DFT results

We ran DFT (PBEsol) on sulfur on the selenium site in Sr$_{3}$SeTe$_{2}$ (C2/m) (1 in 5) and found that its theoretical largest spacing between adjacent energy levels near the Fermi level is 1.595 eV and its theoretical E$_{gap}$ (HOMO-LUMO) is 1.595 eV. When neutral interstitial hydrogen in NaAg$_{2}$AlF$_{6}$ (R$\bar{3}$) (30-atom cell) is calculated with hybrid DFT (HSE06) (remark: doubtful), the theoretical largest spacing between adjacent energy levels near the Fermi level is 1.598 eV. When the neutral nitrogen vacancy (next to 3 In and 3 Y) in YSc$_{3}$In$_{2}$N$_{6}$ (P$\bar{3}$m1) (36-atom cell) is calculated with r2SCAN+rVV10 (remark: doubtful: the moment doesn't fit the electron count, so bands are partly filled on this k-mesh), the net spin magnetisation per cell is 0.625 μB and the largest single-site spin moment (m$_{max}$) is 0.048 μB. We ran DFT (PBEsol) on Fe$_{4}$Pt$_{5}$ (I4/mmm) and found that its min. optical phonon freq. at Γ (imag. as negative) is 73.75 1/cm. When a neutral H interstitial in Cu3Al (P63/mmc) (24-atom cell, Al-rich) is calculated with TPSS (remark: doubtful: it includes the strain energy of another functional's geometry), the E$_{form}$ is 0.6 eV. We ran DFT (PBEsol) on FeNi$_{5}$ (Cmmm) and found that its average DOS within approximately ±0.2 eV of the Fermi level is 0.956 states/eV per atom, its near-E$_{F}$ spin polarization is -66.70 %, its isotropic shear modulus μ (Hill approximation) is 110.1 GPa, its E$_{Hill}$ is 284.1 GPa, its largest single-site spin moment (m$_{max}$) is 2.802 μB and its VRH Poisson's ratio is 0.291. When Zr$_{4}$V$_{4}$RuNi$_{3}$ (Amm2) is calculated with r2SCAN+rVV10, the average DOS within approximately ±0.4 eV of the Fermi level is 1.044 states/eV per atom. We ran DD-RSH-CAM on Cd substituting for Zn in Mg2ZnAs2 (P3m1) (1 in 6) and found that its theoretical largest spacing between adjacent energy levels near the Fermi level is 1.074 eV and its theoretical E$_{gap}$ (HOMO-LUMO) is 1.074 eV. We ran r2SCAN+D3(BJ) on the neutral carbon vacancy (next to 3 Nb and 3 V) in Nb$_{4}$VC$_{2}$N$_{3}$ (P3m1) (40-atom cell) and found that its average DOS within approximately ±0.4 eV of the Fermi level is 0.430 states/eV per atom. We ran r2SCAN+SOC on a neutral native hafnium interstitial in TlCuHfSe$_{3}$ (Cmcm) (36-atom cell, from the pure elements) (remark: doubtful: it includes the strain energy of another functional's geometry) and found that its E$_{form}$ is 1.6 eV. When ordered Ni$_{5}$Sn$_{0.5}$Si$_{0.5}$Se$_{2}$ (Cmmm) is calculated with r2SCAN-L (remark: doubtful: it includes the strain energy of another functional's geometry), the alloy formation enthalpy from the I4/mmm parent compounds Ni$_{5}$SnSe$_{2}$ and Ni$_{5}$SiSe$_{2}$ is 15.99 meV per atom. We ran DFT (r2SCAN) on the (100) surface of PdSeI2 (P-1) (12.3 Å film) (remark: doubtful: it includes the strain energy of another functional's geometry) and found that its surface energy γ is 0.3 J m⁻². We ran hybrid DFT (HSE06) on the (11-20) surface of Ca2BiSb (R3m) (4.9 Å film) and found that its theoretical E$_{gap}$ is 0.7 eV. When antimony on the arsenic site (site 3 of 3) in Sr$_{2}$PdNi$_{3}$As$_{4}$ (P$\bar{4}$m2) (25% Sb) is calculated with mTASK, the average DOS within approximately ±0.4 eV of the Fermi level is 0.527 states/eV per atom. When BaAgSn (P4/nmm) is calculated with BEEF-vdW, the average DOS within approximately ±0.2 eV of the Fermi level is 0.681 states/eV per atom. We ran DFT (r2SCAN) on copper on the mercury site in mercury selenide (HgSe) (P4$_{2}$/mnm) (1 in 16) (remark: doubtful) and found that its net spin magnetisation per cell is 0.500 μB and its largest single-site spin moment (m$_{max}$) is 0.142 μB.